Within rev-vdW-DF2, the reaction (EtCp)* → cyclo[C(CHCH3)CHCHCHCH]* + H* on Ni/Si-terminated NiSi(010) (axes b < a < c) is found to have a C-H distance in the transition state (breaking bond) of 1.53 Å, a magnitude of the transition state's imaginary frequency (rigid slab) of 711 cm-1, a net Bader charge on the adsorbate in the transition state of -1.48 e and a zero-point correction to the forward barrier of -0.18 eV. An N atom (in C12H30N4W; bonded to C and W, and to Ta of the surface; one of 2 alike) of reacted W(NtBu)2(NMe2)2 (split into C10H24N3W (on N and Ta) and C2H6N (on Ta)) on clean, distorted cubic TaN(100) surface (coverage 0.65 per nm²) was studied in RPBE ΔSCF on r²SCAN+rVV10 geometries (remark: its lab check passed, but had no case like this; the thin slab distorts; the surface is metastable, as it has a lower form; the slab is probably too thin, so it may be 0.4 eV off; other products may be lower), where its core-level N 1s binding energy (from the Fermi level, calibrated to one measured line) equals 397.67 eV and its core-level N 1s binding-energy shift (relative to the substrate's own line) equals -0.78 eV. A nearest-neighbor Al(Hf)–V(O) pair in ferroelectric orthorhombic HfO2 (charge +2, spin 1/2, on the O site with 4 Hf at a mean 2.18 Å, about C1 symmetry) was studied in DD-PBE0 on HSE06 geometries (remark: the electron may be partly the host's own), where its net spin on all the Al atoms equals -0.01 electrons, its net spin on all the Hf atoms equals -0.02 electrons and its net spin on all the O atoms equals 1.03 electrons. Within r2SCAN, an O atom (bonded to 1 In and 3 Zn; 2.87 Å from the defect) at an O vacancy holding two H (charge 0; as two H on metals; the missing O was bonded to 2 In and 1 Zn; nearest metals Zn at 1.9 Å, In at 2.2 Å, In at 2.4 Å, Zn at 3.2 Å and In at 3.4 Å) in a-In-Zn-O (cation ratio In:Zn = 5:1) (remark: such values missed their lab check; a learned potential made the glass; the structure isn't a minimum in HSE06; the sign means little, as η is near 1) is found to have a quadrupole coupling C_Q of ¹⁷O of 2.48 MHz and a field-gradient asymmetry η of 0.97. Au(i) in ferroelectric TaLiO3 (R3c, #161) was studied in r²SCAN with HSE06 band edges (remark: a lower state may be missing; a charge may not be stable; the guest may have taken a host atom's site; such peaks were too low in GaN), where its emission peak if radiative (electron capture at charge +2) equals 2.22 eV. Within r²SCAN ΔSCF on r²SCAN+rVV10 geometries, an F atom (in F4S, which has no bond to the surface; bonded to S; accepting an H bond from N; one of 2 alike) of reacted SF6 (split into F4S (with no bond to the surface) and 2 × F (on Ti)) on TiN(111) with a complete NH monolayer at the would-be N positions (coverage 1.08 per nm²) (remark: not checked against measurements; an idealized termination; other products may be lower; a charge-transfer final state, so the main line may lie higher) is found to have a core-level F 1s binding-energy shift (relative to F bonded to S in gaseous SF6, after adding the adsorbate-free surface's work function) of -7.03 eV and a final-state (screening) part of the F 1s shift (relative to F bonded to S in gaseous SF6, after adding the adsorbate-free surface's work function) of -3.13 eV. Within transition-state theory on HSE06-D3(BJ)//r²SCAN+rVV10, the reaction Si2H6(g) → Si2H5* + H* (dissociative adsorption) at neighbouring atoms of two dimers in one row (bare Ge and bare Ge) on clean Ge(001)-2×1 (2.56 nm² cell) (remark: r2SCAN+rVV10 missed its lab check on barriers) is found to have a log10 of the rate of crossing the barrier in s⁻¹ (from the gas at 1 Torr, per free site, 300 °C) of 1.9, a log10 of the rate of crossing the barrier in s⁻¹ (from the gas at 1 Torr, per free site, 400 °C) of 1.8, a log10 of the rate of crossing the barrier in s⁻¹ (from the gas at 1 Torr, per free site, 500 °C) of 1.7, a log10 of the rate constant of crossing the barrier in s⁻¹ (from the adsorbed state, 300 °C) of 6.7, a log10 of the rate constant of crossing the barrier in s⁻¹ (from the adsorbed state, 400 °C) of 7.4 and a log10 of the rate constant of crossing the barrier in s⁻¹ (from the adsorbed state, 500 °C) of 7.9. A Zn atom (bonded to 4 O; 3.73 Å from the defect) at interstitial H (charge -1; as H on metal; nearest metals Zn at 1.6 Å, Zn at 1.6 Å, In at 2.9 Å, In at 2.9 Å and In at 3.2 Å) in amorphous In-Zn oxide (In:Zn = 1:1) was studied in r2SCAN (remark: such values missed their lab check; a learned potential made the glass; usually not the lowest form at this charge; includes a lasting rearrangement of the glass), where its quadrupole coupling C_Q of ⁶⁷Zn equals 11.0 MHz and its field-gradient asymmetry η equals 0.64. Within ωB97X-D3(BJ), the gas-phase ligand exchange Ti(N(CH3)2)2Cl2 + Al(CH3)3 → Ti(N(CH3)2)(CH3)Cl2 + Al(N(CH3)2)(CH3)2 is found to have an activation entropy at 298 K and 1 bar (from separated reactants, singlet path) of -204.1 J/(mol K) and a zero-point contribution to the activation enthalpy (from separated reactants, singlet path) of 6.6 kJ/mol. Within PBEsol, diffusion of O along the Mo(110)–β-Si3N4(0001) coincidence boundary (matched at 15:2 surface cells, rotated by 19.5°, Si3N4 strained by 3.6% and 1.5%) (remark: the same calculation in r2SCAN missed its lab check; an idealized interface; metastable, as the host can rebuild around the defect; some host atoms leave their sites in the lowest form) is found to have an energy of the interstitial O above the most stable state of O there of 0.00 eV. interstitial H in amorphous In-Sb oxide (In:Sb = 5:1) was studied in DD-PBE0 (remark: a learned potential made the glass; not checked against measurements), where its standard deviation over sites of the lowest single-hop barrier (charge +1, the proton moves to another O) equals 0.20 eV. A Zn atom (bonded to 4 O; 2.67 Å from the defect) at interstitial H (charge +1; as a hydroxyl; nearest metals Zn at 2.6 Å, Zn at 2.6 Å, Zn at 2.7 Å, Zn at 3.1 Å and Ga at 3.4 Å) in amorphous Ga-Zn oxide (Ga:Zn = 1:5) was studied in r2SCAN (remark: not checked against measurements; a learned potential made the glass; includes a lasting rearrangement of the glass; without the cell's charged background, about 0.2 eV higher per unit of positive charge; with the core hole its sign may differ), where its initial-state Zn 1s binding-energy shift (relative to its element's mean in the defect-free film) equals 0.46 eV and its initial-state Zn 1s binding-energy shift (relative to the same atom without the defect) equals 0.33 eV.